Calculated properties

Q: What does TASK give for Rb2CaMgF6 (space group Fm-3m)?
A: The calculated difference between the minimum direct gap and the fundamental gap with the TASK functional is 0.00 eV.

Q: What does r2SCAN+U give for Cr3(BO3)2 (space group C2/m)?
A: The magnetic moment per atom is 0.00 μ_B/atom.

Q: What does HSEsol give for In4SnTeBr4 (space group Immm)?
A: The ΔH_f is -0.59 eV per atom.

Q: What does a learned potential, on a structure that the potential relaxed and DFT didn't give for Li3AlTiO5 (space group P4/nmm)?
A: The mean atomic volume of the structure optimised with a machine-learned potential and not with DFT is 9.97 Å^3/atom, the MLFF formation energy E_form of the MLFF-optimised structure without DFT re-optimisation is -2.840 eV per atom and the MLP-predicted formation energy with respect to competing phases for a structure relaxed by the MLP only, without DFT is 144 meV/atom.

Task: estimate the r2SCAN meta-GGA result for FeCo3H (space group Pm-3m).
Answer: average volume per atom 9.2 Å^3/atom

Q: What does r2SCAN meta-GGA give for Mn2Cr4TeSe7 (space group R3m)?
A: The calculated bandgap is 0.39 eV.

Q: What does HSEsol give for Cs2SnI2Cl2 (space group Pbam)?
A: The ΔH_f is -1.46 eV per atom.

Q: What does r2SCAN+rVV10 give for CsKTa2S6 (space group P3m1)?
A: The magnetic moment per atom is 0.00 μ_B/atom.

Task: estimate the r2SCAN meta-GGA result for Y2Rh3Si2 (space group Pbam).
Answer: crystal density 7.42 g cm⁻³, E_compound − E_competing phases 88 meV/atom, cohesive energy 5.87 eV per atom and DOS(E_F) 0.61 per eV per atom

Q: What does PBEsol+DMFT at 600 K give for RbNiO2 (space group C2/m) (double counting: following, kelvin: 600)?
A: The proportion of states on the magnetic ions at that gap's poorer edge is 44 %.

Task: estimate the r2SCAN meta-GGA result for Ca2MnPdSi (space group Cmcm).
Answer: ΔH_f -0.58 eV per atom

Task: estimate the r2SCAN meta-GGA result for Sr2HfGeO6 (space group I4/m).
Answer: average volume per atom 12.3 Å^3/atom

Q: What does HSEsol give for LaAgSe2 (space group Amm2)?
A: The magnetic moment per atom is 0.00 μ_B/atom.

Task: estimate the r2SCAN+rVV10 result for Mg3As2Cl12 (space group P3).
Answer: crystal density 2.45 g cm⁻³, E_compound − E_competing phases 19 meV/atom and cohesive energy 3.19 eV per atom

Task: estimate the HSE06 hybrid DFT result for CrF3 (space group R-3c).
Answer: max. atomic moment 2.42 μ_B, magnetization 0.00 T and E(lowest non-FM order) − E(FM) -21 meV per magnetic atom
In experiments on it, the ordered moment is 3 μB (for Cr, 4.2 K).

Q: What does r2SCAN meta-GGA give for KNa3SiO4 (space group P-1)?
A: The crystal density is 2.79 g cm⁻³, the E_compound − E_competing phases is 8 meV/atom and the cohesive energy is 4.49 eV per atom.

Task: estimate the r2SCAN meta-GGA result for EuGa2 (space group P6/mmm).
Answer: modulus of rigidity (G) 42 GPa and Young's modulus (Y) 100 GPa

Q: What does r2SCAN meta-GGA give for Co9H (space group I4/mmm)?
A: The crystal density is 8.82 g cm⁻³, the cohesive energy is 4.45 eV per atom and the DOS(E_F) is 0.638 per eV per atom.

Q: What does DFT (PBE) give for Ba3GeO5 (space group I4/mcm)?
A: The magnetic moment per atom is 0.00 μ_B/atom.

Q: What does DFT (PBE) give for NiRh2Te4 (space group Fd-3m)?
A: The calculated bandgap is 0.00 eV.

Task: estimate the r2SCAN+U result for KMoF4 (space group Cmcm).
Answer: ΔH_f -2.92 eV per atom

Task: estimate the DFT (PBE) result for V3Mn3B2C (space group P-62m).
Answer: E_compound − E_competing phases 2 meV/atom

Q: What does r2SCAN meta-GGA give for Sr3MnN3 (space group P6_3/m)?
A: The average volume per atom is 19.0 Å^3/atom.

Q: What does DFT (PBE) give for YMgTl (space group P-62m)?
A: The ΔH_f is -0.36 eV per atom.

Task: estimate the r2SCAN meta-GGA result for LiTaTeO6 (space group P-42_1m).
Answer: calculated smallest valence-to-conduction band separation at the same k-point 2.90 eV

Task: estimate the RPBE against the same structure result for RbBiO3 (space group P3) (compare: structure).
Answer: ΔE (RPBE) relative to the lower-lying structure in the trial report 25 meV/atom

Q: What does r2SCAN+U give for Cs2CaCrF6 (space group I4/mmm) (remark: the magnetic order is undecided)?
A: The magnetic moment per atom is 0.40 μ_B/atom.

Task: estimate the HSE06 hybrid DFT result for Rb3HgF5 (space group P4/mmm).
Answer: calculated smallest valence-to-conduction band separation at the same k-point 4.96 eV

Q: What does r2SCAN+rVV10 give for Ba3MnFeO5(OH)2 (space group P1)?
A: The crystal density is 5.81 g cm⁻³, the E_compound − E_competing phases is 7 meV/atom, the cohesive energy is 5.15 eV per atom and the DOS(E_F) is 0.10 per eV per atom.

Q: What does DFT (PBE) give for LaMgB8 (space group Pmmm)?
A: The ΔH_f is -0.32 eV per atom.

Task: estimate the r2SCAN+rVV10 result for ThPaBi (space group I4/mmm).
Answer: ΔH_f -0.35 eV per atom

Task: estimate the DFT (PBE) result for W2Os5SiB2 (space group P4/mbm).
Answer: average volume per atom 12.6 Å^3/atom